When NaLaZr2O6 (Pmma) (Pmma ordering, 33% unlike pairs) is calculated with MACE-MPA-0 (machine-learned potential), the formation energy is -3.3 eV/atom.
We ran rev-vdW-DF2 on GeSe (P63mc) and found that its formation energy is -0.1 eV/atom. In the lab, GeSe (Pnma) shows a formation enthalpy of -50.3 kJ/mol, or -0.26066 eV/atom (298.15 K).
When CuFeP (P-62m) is calculated with LDA (remark: doubtful: it includes the strain energy of another functional's geometry), the formation energy is -0.1 eV/atom.
We ran PBEsol on Zr4CN3 (Pm-3m) (remark: doubtful: it includes the strain energy of another functional's geometry) and found that its formation energy is -1.8 eV/atom.
We ran MACE-MPA-0+D3(BJ) (machine-learned potential) on AgH2OCl (Cmcm) and found that its formation energy is -0.9 eV/atom.
We ran r2SCAN on corundum-type Ti2O3 (R-3c) (remark: doubtful: it includes the strain energy of another functional's geometry) and found that its formation energy is -3.2 eV/atom. In experiments on it, the formation enthalpy is -1520 kJ/mol (298 K).
When Zr3GeO8 (Pmmm) is calculated with PBEsol, the formation energy is -3.0 eV/atom.
When ordered Hg0.5Cd0.5S0.75Se0.25 (P3m1) is calculated with AM05, the formation energy is -0.4 eV/atom.
When KCu4In6 (P-6m2) is calculated with PET-OMAD-S (machine-learned potential), the formation energy is 0.0 eV/atom.
When In3AlSb4 (P3m1) is calculated with PBEsol, the formation energy is -0.1 eV/atom.
When Ga2CuIn (P4/mmm) is calculated with MACE-MPA-0 (machine-learned potential) (remark: doubtful: it relaxed to a cell whose proportions differ from the given one's by over 8%), the formation energy is 0.1 eV/atom.
We ran PET-OMat-S (machine-learned potential) on RuNi2AgAl4 (P4/mmm) and found that its formation energy is -0.5 eV/atom.
We ran r2SCAN on L11 CuPt and found that its formation energy is -0.2 eV/atom.
We ran PET-OMat-S (machine-learned potential) on PdNiGeSi (Pm) and found that its formation energy is -0.4 eV/atom.
We ran PBEsol on TiSb (P63/mmc) (initialized in the wurtzite phase) and found that its formation energy is -0.1 eV/atom. Experiment gives it a formation enthalpy of -140.6 kJ/mol, or -0.7286 eV/atom (combustion calorimetry).
We ran LAK on IrCo2NiSi8 (C2/m) (remark: doubtful: it includes the strain energy of another functional's geometry) and found that its formation energy is -0.3 eV/atom.
When Ta2ZrN3 (P-62m) is calculated with PET-OMAD-S (machine-learned potential), the formation energy is -1.4 eV/atom.
We ran SevenNet-l3i5 (machine-learned potential) on ordered AlP0.25As0.5Sb0.25 (R3m) and found that its formation energy is -0.4 eV/atom.
We ran LDA on Cs4P2S5 (Cm) (remark: doubtful: it includes the strain energy of another functional's geometry) and found that its formation energy is -1.0 eV/atom.
When Cu2PtNi (Cmmm) is calculated with r2SCAN (remark: doubtful: it includes the strain energy of another functional's geometry), the formation energy is 0.0 eV/atom.
When γ′-Fe4C (ferromagnetic order) is calculated with LDA (remark: doubtful: it includes the strain energy of another functional's geometry), the formation energy is 0.1 eV/atom.
We ran r2SCAN on MgCd2Hg3S6 (P3m1) and found that its formation energy is -0.6 eV/atom.
We ran SevenNet-l3i5 (machine-learned potential) on TiV2MoN4 (P3m1) (P3m1 ordering, 4% unlike pairs) and found that its formation energy is -1.0 eV/atom.
We ran PBEsol on MgCd5O6 (P31m) and found that its formation energy is -1.3 eV/atom.